chalcopyrite lithium aluminum telluride by r²SCAN+rVV10 => average self-force constant of Li 39 N/m, average self-force constant of Al 140 N/m, average self-force constant of Te 105 N/m
Ba<sub>2</sub>CrNbO<sub>6</sub> [No. 194] by r²SCAN+U => average self-force constant of Ba 111 N/m, average self-force constant of Cr 349 N/m, average self-force constant of Nb 446 N/m, average self-force constant of O 181 N/m
CsCrP<sub>2</sub>O<sub>7</sub> [No. 14] by r²SCAN+U => average self-force constant of Cs 51 N/m, average self-force constant of Cr 353 N/m, average self-force constant of P 1013 N/m, average self-force constant of O 370 N/m
Ca3GaN3 [P63/m] by r²SCAN => average self-force constant of Ca 124 N/m, average self-force constant of Ga 291 N/m, average self-force constant of N 166 N/m
Sr<sub>2</sub>SnIrO<sub>6</sub> [No. 14] by r²SCAN => average self-force constant of Sr 117 N/m, average self-force constant of Sn 388 N/m, average self-force constant of Ir 555 N/m, average self-force constant of O 177 N/m
BiCu<sub>3</sub>S<sub>4</sub> [No. 31] by r²SCAN => average self-force constant of Bi 121 N/m, average self-force constant of Cu 83 N/m, average self-force constant of S 114 N/m
CuSeO<sub>4</sub> (copper selenate) [No. 62] by r²SCAN => average self-force constant of Cu 187 N/m, average self-force constant of Se 870 N/m, average self-force constant of O 259 N/m
NiScON [P4/mmm] by r²SCAN => average self-force constant of Ni 134 N/m, average self-force constant of Sc 246 N/m, average self-force constant of O 152 N/m, average self-force constant of N 217 N/m